Simulation summary

| Formula | Method | Remark | Height of the H atom above the outermost atomic plane (q = 0) [Å] | Bader charge of the H atom in charge state 0 [e] | Total spin magnetization for charge state -1 [μ_B] | Nearest-neighbour H–S distance in charge state -1 [Å] | Height of the H atom above the outermost atomic plane (q = -1) [Å] | Bader charge of the H atom in charge state -1 [e] |
|---|---|---|---|---|---|---|---|---|
| adatom of H on free-standing monolayer MoS2 (2H) under 2% biaxial compression | HSE06 | such sites, shapes and spins missed their lab check | 1.11 | 0.03 | 0.0 | 1.41 | 1.12 | -0.05 |